Calculated properties

Compound	System	Theory	Remark	Zn 2p BE shift vs. mean Zn BE of the defect-free film [eV]
low-density amorphous InGaZnO4 (5.24 g/cm³)	Zn atom (neighbours O at 1.80, 1.89 and 2.10 Å; nearest metal Ga at 2.63 Å; 2.49 Å from the defect) at an O vacancy (charge +2; the missing O was bonded to 2 Ga and 2 Zn; nearest metals Zn at 1.8 Å, Zn at 2.5 Å, Ga at 2.5 Å, Ga at 2.6 Å and Zn at 3.5 Å)	HSE06 ΔSCF on r2SCAN geometries	not checked against measurements; a learned potential made the glass; includes a lasting rearrangement of the glass; without the cell's charged background, about 0.2 eV higher per unit of positive charge	0.92